{"formula": "a-SiO2 with an OH site density of 4.1 sites/nm²", "case": "reaction O-H* + HfCl4 → O-HfCl3* + HCl at a full inhibitor layer of butyl(dimethylamino)dimethylsilane (bound by SiMe2(nBu)(NMe2) + H* → SiC6H15* + C2H7N; 2.1 per nm²), less one molecule per cell,, A = 1.45 nm², P = 10 Pa", "xc": "transition-state theory on rev-vdW-DF2//r2SCAN+rVV10", "remark": "not checked against measurements; one patch of a glass that a learned potential made; the slab has a lower form; with estimated vibrations", "activation energy for reaction out of the adsorbed state from the Arrhenius equation at 250 °C [eV]": 0.52, "log10 of the rate constant from the adsorbed state in s⁻¹ at 250 °C": 8.1, "log10 of the reverse rate constant in s⁻¹ at 250 °C": 10.0, "log10 of the reactive uptake coefficient at 250 °C": -2.2}